With TPSS, we obtain for rock-salt HfC in Fm-3m (+2% uniaxial strain along [001]) a mean atomic volume of 12.7 Å³/atom.

Calculations on trigonal Mg₃CdZn₂Se₆ in P3m1, no. 156 (under +3.38% shear between [11̄00] and [0001]) with r2SCAN yield a theoretical band gap of 1.82 eV.